DFT results

Crystal; System; Theory; Remark; Result
α-cristobalite SiO2(101) with 4.9 single silanols per nm²; "C atom (in C6H13O3V; bonded to 3 H and C; C-C 1.49 Å; one of 2 alike) of the adsorbed product of the step O-VO(OiPr)2* + H → O-VO(OiPr)(OCMe2)* + H2 (earlier: VO(OiPr)3 binds at O-H and loses OiPr as iPrOH), coverage 0.61 per nm²"; HSE06 ΔSCF on r²SCAN+rVV10 geometries; "not checked against measurements; the product may have lower forms; less sure, as electrons probably drifted into a level that the hole pulls down"; core-level C 1s binding-energy shift (relative to C bonded to 3 H and C in gaseous VO(OiPr)3) 0.73 eV
alpha-Al₂O₃; C–Y defect pair (C_Al–Y_Al), charge +1, atom: C with 3 O at 1.30 Å and 1 Y at 3.12 Å, part of the defect; HSE06 ΔSCF on r²SCAN geometries; such values missed their lab check; C 1s core-level binding energy shift relative to substitutional C on the Al site in charge state +1 0.07 eV